Computed values

| Formula | Space group | Case | Method | Result |
|---|---|---|---|---|
| La2OsRhSi4 | Amm2 | +1% uniaxial strain along [100] | r2SCAN meta-GGA | longest distance from Os to its first shell of neighbours 2.420 Å; mean transverse strain -0.302 % |
| Os2Fe4GaSn | Amm2 | - | DFT (PBEsol) | longest distance from Os to its first shell of neighbours 2.814 Å |
| triclinic Zr8OsRu | P-1 | uniaxial strain ∥ [001]: +1.6% | r2SCAN meta-GGA | longest distance from Os to its first shell of neighbours 2.835 Å; mean transverse strain -0.464 % |
| OsGaO4 | P21/c | -1% biaxial strain in the (100) plane | r2SCAN meta-GGA | longest distance from Os to its first shell of neighbours 1.975 Å; strain normal to the (100) plane 0.787 % |
| MnOsSi2 | P21 | at 6 GPa | DFT (PBEsol) | longest distance from Os to its first shell of neighbours 2.841 Å; change in volume -2.319 % |